Computed values

Q: What does r2SCAN give for the Se–Ti complex (Se_S–Ti_Mo) in 2H-MoS2 (2H, expt. lattice, -2 charge state) (remark: such values missed their lab check, which had only other elements)?
A: The initial-state Mo 3d binding-energy shift from the perfect crystal (mean over 2 atoms 4.1 Å from the defect's centre) is -0.94 eV.